First-principles data

We ran transition-state theory on r2SCAN+rVV10 (no better than guessing on published processes) on the initial uptake of bis(ethylbenzene)molybdenum after the inhibitor butanethiol (100 Pa; a layer with a one-molecule gap in each cell wherever it stays) on clean TiN(100) versus amorphous SiO2 with a surface OH density of 4.1 per nm² (precursor at 10 Pa) (remark: this method missed its lab check on sticking probabilities; first steps on ideal surfaces, not a film's selectivity; one patch of a glass that a learned potential made; the limits are for a further step that takes 1 s or no time; the slab has a lower form; this approach missed its lab check on selectivity; uptake on SiO2 is rough; uptake on TiN(100) is rough) and found that its log₁₀ of uptake rate on TiN(100) over SiO2 (lower limit, 150 °C) is -32.0, its log₁₀ of uptake rate on TiN(100) over SiO2 (lower limit, 250 °C) is -25.9, its log₁₀ of uptake rate on TiN(100) over SiO2 (lower limit, 350 °C) is -21.7, its upper bound on log10(r_TiN(100)/r_SiO2) at 150 °C is -30.6, its upper bound on log10(r_TiN(100)/r_SiO2) at 250 °C is -22.1 and its upper bound on log10(r_TiN(100)/r_SiO2) at 350 °C is -16.3.